Calculated properties

Calculations on a nanosheet of 2H-tungsten ditelluride (4 layers) with r2SCAN+rVV10 yield an ionization potential of 4.82 eV. With MS-PBEl, we obtain for the (100) surface plane of KP (potassium monophosphide) (P2₁2₁2₁) (12.0 Å film) an ionization potential of 2.30 eV. Calculations on the (11-20) surface of BiGaO3 (R-3) (5.2 Å film) with DFT (PBEsol) yield an ionization potential of 6.41 eV. With r2SCAN+D3(BJ)-ATM+SOC, we obtain for a nanosheet of Mo₃S₂Se₃Te (Cm) (2 layers) (remark: doubtful) an ionization potential of 4.34 eV. With optB88-vdW, we obtain for a nanosheet of CaSn₂S₅ (Pmmn) (2 layers) an ionization potential of 6.58 eV. With r2SCAN+rVV10, we obtain for the (100) surface of LaZnPO (P4/nmm) (12.0 Å film) an ionization potential of 4.00 eV. With DFT (PBEsol), we obtain for the (100) surface of Sr3V2O8 (C2) (4.4 Å film) an ionization potential of 5.32 eV. Calculations on V_Sn⁰ in a sheet of ZrTiSnS₆ (36-atom cell) with DFT (PBEsol) yield an ionization potential of 6.30 eV. With HSE03, we obtain for a nanosheet of InGa₂Te₃ an ionization potential of 5.35 eV. Calculations on the (010) surface of Fr4RbBr5 (Immm) (14.5 Å film) with r2SCAN meta-GGA yield an ionization potential of 5.84 eV. Calculations on a (010) film of CaMgO2 (about 9 Å thick) with HSEsol yield an ionization potential of 5.34 eV. Calculations on a nanosheet of ZnPS₃ (P1̄) (2 layers) with rVV10 yield an ionization potential of 6.40 eV. With r2SCAN+rVV10, we obtain for the (11-20) surface of LaCuS2 (P3m1) (6.1 Å film) an ionization potential of 4.18 eV. With DFT (PBEsol), we obtain for the (11-20) surface of CsCdBiBr6 (P312) (3.6 Å film) an ionization potential of 6.46 eV. Calculations on a monoclinic germanium dioxide(001) slab (4.4 Å film) with MS-B86bl yield an ionization potential of 7.00 eV. With HSE06 hybrid DFT, we obtain for the (10-10) surface of wurtzite LiBr (P63mc) (7.2 Å film) an ionization potential of 7.94 eV. Calculations on a Cs₂NaVO₄(010) slab (P2₁/m) (12.3 Å film) with vdW-DF-cx yield an ionization potential of 4.75 eV. With r2SCAN+D3(BJ), we obtain for an alpha-uranium trioxide(101̄0) slab (P3̄m1) (19.5 Å film) an ionization potential of 7.72 eV. Calculations on an In₂Ga₂N₃As(112̄0) slab (P3m1) (7.1 Å film) with HSE06 hybrid DFT yield an ionization potential of 5.34 eV. Calculations on a TeSe(100) slab (P2₁2₁2₁) (9.5 Å film) with r2SCAN meta-GGA yield an ionization potential of 5.02 eV. Calculations on the (100) surface of SrLaAgSe3 (P21/m) (15.3 Å film) with DFT (PBEsol) yield an ionization potential of 5.25 eV. Calculations on a RbMgBi(100) slab (P4/nmm) (7.4 Å film) with HISS yield an ionization potential of 3.76 eV. With DFT-LDA, we obtain for a (001) film of BaMgS2 (about 9 Å thick (on the ordered crystal's own axes), with Sr for the outermost Ba) an ionization potential of 4.94 eV. Calculations on the (010) surface of Al2Te3 (Cc) (12.7 Å film) with DFT-LDA yield an ionization potential of 5.00 eV.